Calculated properties

Within PET-OMAD-S (machine-learned potential), hexagonal Al₃Rh(112̄0) [P6₃/mmc] (6.4 Å thick) is found to have a surface energy of 1.34 J/m2.
The (010) surface of Cd5S2SeTe2 [Cm] (4.3 Å film) was studied in r2SCAN meta-GGA, where its surface energy equals 0.28 J/m2.
orthorhombic Ba₂Si(001) [Pnma] (10.0 Å thick) was studied in PET-OMat-S (machine-learned potential), where its surface energy equals 0.31 J/m2.
trigonal Ni₂Co₃Fe(112̄0) [P3m1] (4.9 Å thick) was studied in DFT (PBEsol), where its surface energy equals 2.79 J/m2.
The (100) surface of SrRuZnP [P4/nmm] (11.8 Å film) was studied in HSE06 hybrid DFT (remark: doubtful: it includes the strain energy of another functional's geometry), where its surface energy equals 0.90 J/m2.
Within DFT-LDA, the (10-10) surface of MgIn2 [P-62m] (14.5 Å film) (remark: doubtful: it includes the strain energy of another functional's geometry) is found to have a surface energy of 0.68 J/m2.
Within PET-MAD-S 1.6 (machine-learned potential), monoclinic WHfS₄(100) [P2₁] (11.3 Å thick) is found to have a surface energy of 0.73 J/m2.
Within PET-MAD-S 1.6 (machine-learned potential), tetragonal Hg₅S₂Se₂Te(100) [I4̄m2] (4.3 Å thick) is found to have a surface energy of 0.17 J/m2.